According to transition-state theory on optB88-vdW//r2SCAN+rVV10 (no better than guessing on published processes), the initial uptake of bis(ethylbenzene)molybdenum after the inhibitor bis(dimethylamino)dimethylsilane (100 Pa; a layer with a one-molecule gap in each cell wherever it stays) on pair of bare Mo(110) and, as its reference, amorphous SiO2 with 4.1 OH/nm² (precursor at 10 Pa) (remark: r2SCAN+rVV10 missed its lab check on sticking probabilities; first steps on ideal surfaces, not a film's selectivity; one patch of a glass that a learned potential made; the slab has a lower form; this approach missed its lab check on selectivity; uptake on Mo(110) may be too high; uptake on SiO2 is rough) has a log10 of the uptake rate on Mo(110) over that on SiO2 (150 °C) of 21.1, a log10 of the uptake rate on Mo(110) over that on SiO2 (250 °C) of 18.2 and a log10 of the uptake rate on Mo(110) over that on SiO2 (350 °C) of 16.6.